Simulation summary

| Crystal | Method | Remark | Adsorption energy from the free atom (negative if bound) [eV] |
|---|---|---|---|
| single ruthenium adatom on Cu(111) whose surface layer is a quarter Al | PBEsol | the same calculation in r2SCAN+rVV10 missed its lab check on metal adatoms; functionals disagree on its spin; the added element's arrangement is assumed | -4.491 |